Calculated properties

hexagonal Ru₄W₃B₃ (space group P6₃mc, No. 186)
functional: r²SCAN
bulk elastic modulus: 330 GPa

monoclinic AuAgBr₄ (space group C2/c, No. 15)
functional: DD-r²SCANH with spin-orbit coupling
computed electronic band gap: 1.32 eV